AlAs3Ga4N2 (R3m, rhombohedral) by SevenNet-l3i5 (machine-learned potential) -> formation energy -0.20 eV per atom
Au4Ag2Li3 intermetallic (C2/m, monoclinic) by DFT (PBEsol) -> formation energy -0.34 eV per atom
tin molybdenum selenide SnMoSe4 (Cm, monoclinic) by SCAN (remark: doubtful: it includes the strain energy of another functional's geometry) -> formation energy -0.23 eV per atom
indium aluminum sulfide InAlS3 (P63/mmc, hexagonal) by PET-MAD-S 1.6 (machine-learned potential) -> formation energy -0.94 eV per atom